First-principles data

When LaAcH6 [R-3m, No. 166] is calculated with r2SCAN shifted to the HSE06 gap, the refractive index at 589 nm (across c) is 3.05 and the refractive index at 589 nm (along c) is 3.09. We ran r2SCAN shifted to the HSE06 gap on Na2MgZrSe4 [P2/m, No. 10] and found that its refractive index at 589 nm (at 33° from c) is 2.63, its refractive index at 589 nm (along b) is 2.69 and its refractive index at 589 nm (at 14° from a) is 3.04. We ran r2SCAN shifted to the HSE06 gap on SrCaLaSbO6 [P-1] and found that its refractive index at 589 nm (at 11° from c) is 1.90, its refractive index at 589 nm (at 43° from a) is 1.92 and its refractive index at 589 nm (at 42° from b) is 1.93. We ran r2SCAN shifted to the HSE06 gap + SOC on Ba2BiCl [R-3m, No. 166] and found that its refractive index at 589 nm (across c) is 2.76 and its refractive index at 589 nm (along c) is 3.38. When Sr2CeTa2N6 [I4/mmm] is calculated with r2SCAN shifted to the HSE06 gap, the refractive index at 589 nm (across c) is 3.79 and the refractive index at 589 nm (along c) is 3.18. We ran r2SCAN shifted to the HSE06 gap on Li3Pu2TiS6 [C2/m, No. 12] and found that its refractive index at 589 nm (at 17° from c) is 2.55, its refractive index at 589 nm (at 30° from b) is 3.46 and its refractive index at 589 nm (at 28° from a) is 3.15. We ran r2SCAN shifted to the HSE06 gap on Sr2N2Cl [C2/c, No. 15] and found that its refractive index at 589 nm (along b) is 2.02, its refractive index at 589 nm (at 5° from c) is 1.76 and its refractive index at 589 nm (nearly perpendicular to the bc plane) is 2.18. When Zr3TeCl7 [P3m1, No. 156] is calculated with r2SCAN+rVV10 shifted to the HSE06 gap, the refractive index at 589 nm (across c) is 2.52 and the refractive index at 589 nm (along c) is 2.33. When strontium zincate [R-3m, No. 166] is calculated with r2SCAN shifted to the HSE06 gap, the refractive index at 589 nm (across c) is 1.74 and the refractive index at 589 nm (along c) is 1.92. When FrRbCu2Te2 [Cm, No. 8] is calculated with r2SCAN+rVV10 shifted to the HSE06 gap, the refractive index at 589 nm (at 33° from c) is 2.23, the refractive index at 589 nm (along b) is 2.77 and the refractive index at 589 nm (at 46° from a) is 2.82. When RbMoCl6 [C2/c] is calculated with r2SCAN+U+rVV10 shifted to the HSE06 gap, the refractive index at 589 nm (along c) is 2.62, the refractive index at 589 nm (along b) is 2.72 and the refractive index at 589 nm (perpendicular to the bc plane) is 3.00. When K2PuBr4Cl2 [C2/m, No. 12] is calculated with r2SCAN+rVV10 shifted to the HSE06 gap, the refractive index at 589 nm (nearly perpendicular to the bc plane) is 1.85, the refractive index at 589 nm (along b) is 1.91 and the refractive index at 589 nm (at 3° from c) is 1.98.